{"formula": "4H-CSi", "case": "H in an interstitial position (H_i)", "xc": "DFT-HSE06", "transition level (-1/+1) above E_v [eV]": 1.78, "transition level (-1/+1) below E_c [eV]": 1.36}
{"formula": "Ba2CaUO6", "sg": "C2/m", "case": "U vacancy", "xc": "DFT-HSE06", "transition level (-4/-2) above E_v [eV]": 2.68, "transition level (-4/-2) below E_c [eV]": 1.44, "transition level (-6/-4) above E_v [eV]": 3.00, "transition level (-6/-4) below E_c [eV]": 1.11}
{"formula": "C15H13F", "sg": "No. 9", "case": "O-on-F substitution (O_F)", "xc": "DFT-HSE06", "acceptor level (-1/0) above E_v [eV]": 2.54, "acceptor level (-1/0) below E_c [eV]": 1.68}
{"formula": "AgCu2Se4Ta", "sg": "No. 111", "case": "Ti-on-Ta substitution (Ti_Ta)", "xc": "r2SCAN+rVV10 with HSE06 band edges", "acceptor level (-1/0) above E_v [eV]": 0.25, "acceptor level (-1/0) below E_c [eV]": 2.06}
{"formula": "baddeleyite (O2Zr)", "case": "Mg-on-Zr substitution (Mg_Zr)", "xc": "PBE0", "remark": "the host may rearrange around Mg_Zr(+1)", "donor level (0/+1) above E_v [eV]": 1.04}
{"formula": "Mg3SSe2", "sg": "No. 9", "case": "N-on-S substitution (N_S)", "xc": "DFT-HSE06", "remark": "further charges may be stable", "double donor level (+1/+2) above E_v [eV]": 0.24, "double donor level (+1/+2) below E_c [eV]": 3.61, "donor level (0/+1) above E_v [eV]": 0.34, "donor level (0/+1) below E_c [eV]": 3.51, "acceptor level (-1/0) above E_v [eV]": 0.82, "acceptor level (-1/0) below E_c [eV]": 3.03}
{"formula": "low quartz (O2Si)", "case": "Mg–F complex (Mg_Si–F_O)", "xc": "PBE0", "remark": "the host may rearrange around F_O–Mg_Si(+2); the host may rearrange around F_O–Mg_Si(+1)", "double donor level (+1/+2) above E_v [eV]": 0.89}
{"formula": "SrTiO3", "sg": "Imma", "case": "Nb on Ti's site", "xc": "r2SCAN with HSE06 band edges", "remark": "By its imaginary polar vibration the perfect crystal would distort at 0 K, and these numbers are for the undistorted form", "donor level (0/+1) above E_v [eV]": 3.38, "donor level (0/+1) below E_c [eV]": 0.00}
{"formula": "BeLiN", "sg": "No. 14", "case": "Gd-on-Li substitution (Gd_Li)", "xc": "DFT-HSE06", "remark": "further charges may be stable; 4f levels left out", "double donor level (+1/+2) above E_v [eV]": 2.78, "double donor level (+1/+2) below E_c [eV]": 1.12, "donor level (0/+1) above E_v [eV]": 3.19, "donor level (0/+1) below E_c [eV]": 0.71}
{"formula": "HgP2", "sg": "P43212", "case": "O on P's site, site 8b at 0.02 0.02 0.63", "xc": "r2SCAN with HSE06 band edges", "donor level (0/+1) above E_v [eV]": 0.93, "donor level (0/+1) below E_c [eV]": 0.88, "acceptor level (-1/0) above E_v [eV]": 0.94, "acceptor level (-1/0) below E_c [eV]": 0.88}
{"formula": "C4H6N8S2", "sg": "P21/c", "case": "N vacancy", "xc": "DFT-HSE06", "remark": "further charges may be stable", "acceptor level (-1/0) above E_v [eV]": 4.09, "acceptor level (-1/0) below E_c [eV]": 0.47}
{"formula": "Ba3SrZn2W2O12", "sg": "R3m", "case": "La on Ba's site, site 3a at 0 0 0.5", "xc": "r2SCAN with HSE06 band edges", "remark": "further charges may be stable", "donor level (0/+1) above E_v [eV]": 3.83, "donor level (0/+1) below E_c [eV]": 0.66}